{"compound": "ZrScCo₄Al₂", "space_group": "P4/mmm", "method": "HSE12s", "net spin moment [μB per atom]": 0.7}
{"compound": "CoPdNi", "space_group": "P3m1", "method": "DFT (r2SCAN)", "lattice constant a [Å]": 2.608, "c lattice constant [Å]": 25.03}